Calculated properties

Within HSE06 on r²SCAN geometries, an O atom (bonded to 1 In and 2 Ga; 3.08 Å from the defect) at an O vacancy holding one H (charge -1; as H on metal; the missing O was bonded to 2 In and 2 Zn; nearest metals Zn at 1.8 Å, In at 2.1 Å, Zn at 2.1 Å, In at 2.4 Å and Ga at 3.3 Å) in amorphous InGaZnO4 (cooled at 270 K/ps) (remark: such values missed their lab check; a learned potential made the glass; it may ionize in a larger cell; metals trap two of the electrons, and in HSE06 such forms are almost never as stable as charge +1) is found to have a ¹⁷O quadrupole coupling constant (C_Q) of 5.06 MHz.
A Ga atom (bonded to 4 O; 3.18 Å from the defect) at an O vacancy holding two H (charge +2; as one H on metal and a hydroxyl; the missing O was bonded to 4 Zn; nearest metals Zn at 2.1 Å, Zn at 2.2 Å, Zn at 2.3 Å, Zn at 2.8 Å and Zn at 3.7 Å) in amorphous Ga-Zn oxide (Ga:Zn = 1:5) was studied in r2SCAN meta-GGA (remark: such values missed their lab check; a learned potential made the glass), where its C_Q(⁷¹Ga) equals 8.8 MHz and its ηQ equals 0.67.
Within ωB97M-V//ωB97X-D3(BJ), the gas-phase dissociative ionization e⁻ + Ta(NMe2)2 → Ta(NMe2)⁺ + NMe2 + 2 e⁻ (remark: not checked against measurements; a ground state's spin is unsure) is found to have a thermochemical threshold Eth(0 K) of 10.54 eV.
Within rev-vdW-DF2, atomic H adsorbed on Mo(110) precovered with 11.4 H per nm² (1.75 nm² cell) (remark: this method missed its lab check on clean surfaces) is found to have a H₂(g)-referenced formation energy of -0.73 eV.
AsH₃ adsorbate on a hydroxylated monoclinic ZrO₂(1̄11) surface with a bridging OH coverage of 4.5 per nm² (0.75 intact molecules per nm²) was studied in r²SCAN+rVV10, where its closest bonding distance of adsorbate As to surface Zr equals 3.09 Å and its largest adsorption-induced change in As-H bond length equals -0.010 Å.
Within r²SCAN+rVV10, a surface O atom (bonded to 2 H and 2 Al; donating an H bond to Cl, donating 2 H bonds to O; level with the adsorbate-free surface's top heavy atom) beside reacted HCl (split into Cl (with no bond to the surface) and H (on O)) on hydroxylated α-Al₂O₃(0001) surface with 15.3 bridging OH groups per nm² (areal coverage of 0.73 per square nanometer) (remark: other products may be lower) is found to have a shortest O–H bond length of 0.99 Å, a d_max(O–H) of 1.06 Å, a shortest O–Al bond length of 1.89 Å, a d_max(O–Al) of 2.10 Å, a shortest H···acceptor distance for H-bonds donated to O of 1.99 Å and a length of the hydrogen bond donated to chlorine, measured between H and the acceptor of 1.75 Å.
Within CCSD(T)//ωB97X-D3(BJ), gaseous AlH3(NEtMe2) (name: (ethyldimethylamine)trihydridoaluminium (DMEAA)) (remark: not checked against measurements) is found to have a vertical ionization potential of 9.75 eV and an adiabatic ionization potential of 8.55 eV.
Within r²SCAN+rVV10, the reaction SiH4(g) + H* → SiH3* + H2(g) (exchange with a surface group; the molecule's Si atom gives one of its own H atoms to the leaving group, and takes the surface's) at a surface Ge atom on H-covered Ge(111) (1.25 nm² cell) (remark: not checked against measurements) is found to have an activation energy from the adsorbed state of 2.36 eV, a transition-state energy relative to the separated reactants of 2.23 eV, a reverse activation barrier measured from the adsorbed final state of 2.55 eV and an energetic span δE, max(Ej − Ei) with state j after state i, desorption included of 2.36 eV.
Within scalar-relativistic r²SCAN, a free pair of neutral calcium and cobalt atoms (spin-polarized (unrestricted), lowest state found) is found to have a net unpaired electron count at an internuclear distance of 1.1 Å of 1, a net unpaired electron count at an internuclear distance of 1.2 Å of 1, a net unpaired electron count at an internuclear distance of 1.3 Å of 1, a net unpaired electron count at an internuclear distance of 1.4 Å of 1, a net unpaired electron count at an internuclear distance of 1.5 Å of 1 and a net unpaired electron count at an internuclear distance of 1.6 Å of 1.
Within transition-state theory with Eckart tunneling on PBE0-D3(BJ)//ωB97X-D3(BJ), the gas-phase reaction Hf(CH3)2Cp2 + C6H5OH → Hf(OC6H5)(CH3)Cp2 + CH4 (second reactant: a molecular model of a phenolic hydroxyl; surface modeled: an oxidised carbon mask, or a resist) (remark: not checked against measurements) is found to have a log₁₀[k∞(100 °C)/(cm³ molec⁻¹ s⁻¹)] of -20.0, a log₁₀[k∞(200 °C)/(cm³ molec⁻¹ s⁻¹)] of -19.5, a log₁₀[k∞(300 °C)/(cm³ molec⁻¹ s⁻¹)] of -19.1 and a log₁₀[k∞(400 °C)/(cm³ molec⁻¹ s⁻¹)] of -18.8.
A Zn atom (bonded to 5 O; 3.27 Å from the defect) at an O vacancy holding one H (charge -1; as H on metal; the missing O was bonded to 2 Ga and 1 Zn; nearest metals In at 1.8 Å, Zn at 2.1 Å, Ga at 2.7 Å, In at 3.0 Å and Ga at 3.1 Å) in amorphous In-Ga-Zn oxide (In:Ga:Zn = 1:1:2) was studied in r2SCAN meta-GGA (remark: such values missed their lab check; a learned potential made the glass; it may ionize in a larger cell; metals trap two of the electrons, and in HSE06 such forms are almost never as stable as charge +1), where its ⁶⁷Zn quadrupole coupling constant (C_Q) equals -22.5 MHz and its ηQ equals 0.40.
Within detailed balance with unit sticking on optB88-vdW//rev-vdW-DF2, Al(EtCp)(CH3)2 adsorbed on Al/Ni-terminated NiAl(110) (remark: the same calculation in rev-vdW-DF2 missed its lab check on binding energies) is found to have a log10 of the rate constant for desorption in s⁻¹ at 200 °C of 8.0, a log10 of the rate constant for desorption in s⁻¹ at 300 °C of 10.1 and a log10 of the rate constant for desorption in s⁻¹ at 400 °C of 11.4.
Within DFT-LDA, perovskite SrTiO3 with 4 Ca for Sr in 8 formula units (one quasi-random cell, (111) film at 0% biaxial strain, space group P1, pseudocubic axes a ≤ b ≤ c) (remark: the same calculation in r2SCAN+rVV10 missed its lab check; the perovskite cell's tilts and polarity may come from its cation order; the cell is polar, so this may be a frozen ferroelectric's response; r2SCAN+rVV10 missed a lab check of how strain shifts anatase's soft mode; omits the quantum motion that keeps real SrTiO3 non-polar) is found to have a frequency of the a-polarised soft phonon of 105 cm-1, a soft-mode frequency along the b axis of 29 cm-1, a frequency of the soft mode polarized along c of 63 cm-1, a soft-mode fraction of the ionic dielectric tensor component ε_ion,aa of 0.30, a soft-mode fraction of the ionic dielectric tensor component ε_ion,bb of 0.88 and a soft-mode share of the c-axis lattice permittivity of 0.13.
CCHCHCCHC* dissociation to CCHCHC* + CHC* on Si-terminated TiSi₂ (C54) (111) was studied in r²SCAN+rVV10//rev-vdW-DF2 (remark: the same calculation in rev-vdW-DF2 missed its lab check; the surface itself rearranges), where its transition-state energy relative to the adsorbed reactant equals 2.13 eV.
Within DFT (PBEsol), layered hexagonal Al₀.₆₇Sc₀.₃₃N alloyed with In (2.08% of the cation sublattice), flat layers imposed (unstressed, disorder represented by a single Al₃₁Sc₁₆InN₄₈ quasirandom cell) (remark: the same calculation in HSE06 missed its lab check) is found to have a calculated energy gap (counting any defect levels) of 1.58 eV.
H loss from GeH₂Cl₂⁺ to give GeHCl₂⁺ in the gas phase was studied in ωB97M-V//ωB97X-D3(BJ) (remark: not checked against measurements), where its dissociation energy at 0 K equals 0.64 eV.
Within LAK + Boltzmann transport with a constant mean free path, Bi7Cu4S12 (C2/m) (r2SCAN structure, axes b < c < a) (remark: not checked against measurements) is found to have a three-axis average of the transverse orbital MR at a field-mean free path product of 100 T nm of 1.4 %, a three-axis average of the transverse orbital MR at a field-mean free path product of 1000 T nm of 55 %, a longitudinal orbital MR ratio [ρ(B) − ρ(0)]/ρ(0) at Bℓ = 100 T nm, three-axis mean of 0.71 % and a longitudinal orbital MR ratio [ρ(B) − ρ(0)]/ρ(0) at Bℓ = 1000 T nm, three-axis mean of 17 %.
gaseous Zn(OiPr) (name: isopropoxozinc) was studied in r²SCAN-D4//ωB97X-D3(BJ) (remark: not checked against measurements), where its vertical ionization potential equals 8.24 eV, its vertical electron affinity (VEA) equals 1.37 eV, its EA (adiabatic) equals 1.62 eV and its negative-ion vertical detachment energy equals 1.89 eV.
Within r²SCAN+rVV10, a shorted capacitor of tetragonal (P4mm) PbTiO3 (001) between Pt(001) electrodes (17 cation planes thick, ending in PbO, fcc Pt strained to fit the film, abrupt single-domain model, at the interface that the polarization points toward) (remark: not checked against measurements) is found to have a film–electrode spacing, measured from the outermost cations to the first electrode plane of 2.69 Å, a buckling of the interfacial electrode plane of 0.06 Å, a QTAIM charge per unit area on the closer half of the electrode of -2.10 e/nm², a mean Bader charge on the outermost oxygen atoms of the film of -1.16 e and a maximum protrusion of film oxygen beyond the film's outermost cations of -0.47 Å.
polar Pca2₁ Hf₀.₅Zr₀.₅O₂ containing Lu on 6.25% of cation sites together with compensating O-site vacancies on 1.56% of O sites (no applied stress, one quasirandom Hf₁₅Zr₁₅Lu₂O₆₃ supercell, single-domain homogeneous reversal, Pbcm-mediated, O crossing from one side of the cation planes to the other) was studied in DFT (PBEsol) (remark: not checked against measurements), where its energy barrier to polarisation reversal, ΔEb equals 153.2 meV per formula unit, its energy of the polarization-reversed state with respect to the starting state, for a fixed dopant arrangement equals 2.9 meV per formula unit and its spontaneous polarisation along c, taken as half the switched charge equals 66.3 μC/cm².
wurtzite-structure AlN containing 12.5 at.% gallium and 12.5 at.% yttrium relative to total cations (unstressed, disorder represented by a single Al₃₆Ga₆Y₆N₄₈ quasirandom cell) was studied in r²SCAN+rVV10 (remark: this method missed its lab check), where its thickness-mode electromechanical coupling coefficient kt² equals 8.5 %.
Within rev-vdW-DF2, CH₃CH₂CH₃ adsorbed on the Si-terminated TaSi₂(101̄2) surface (remark: this method missed its lab check on binding energies) is found to have a harmonic Gibbs free energy of adsorption at 10 Pa and 200 °C of 0.73 eV, a harmonic Gibbs free energy of adsorption at 10 Pa and 300 °C of 0.93 eV and a harmonic Gibbs free energy of adsorption at 10 Pa and 400 °C of 1.14 eV.
Within DFT (PBEsol), interstitial F in the coincidence interface between Ta-terminated WC-type TaN(0001) and Si-terminated CoSi₂(111) (interfacial solute density of one atom per 0.86 nm², 7:12 surface cells in coincidence at 10.9°, TaN side strained by -2.2% and -2.2%) (remark: not checked against measurements; an idealized interface, with no sites tried inside the TaN) is found to have a segregation energy for the energetically preferred site, interstitial solute in bulk CoSi₂ as reference (negative = stable segregation) of -2.12 eV.
The reaction O-H* + HfCl4 → O-HfCl3* + HCl at a full inhibitor layer of CF3COOH (bound by CF3COOH + OH* → C2O2F3* + H2O; 3.4 per nm²), less one molecule per cell, on amorphous SiO2 with 4.1 OH per nm² (1.45 nm² cell, gas at 10 Pa) was studied in transition-state theory on HSE06-D3(BJ)//r²SCAN+rVV10 (remark: not checked against measurements; one patch of a glass that a learned potential made; the slab has a lower form; with estimated vibrations), where its Arrhenius activation energy of the reaction from the adsorbed state at 250 °C equals 0.57 eV, its log10 of the surface reaction rate constant relative to the adsorbed state, k in s⁻¹, T = 250 °C equals 7.6, its log10 of the reverse rate constant in s⁻¹ at 250 °C equals 12.0 and its decadic logarithm of the reaction probability per incident molecule at 250 °C equals -1.4.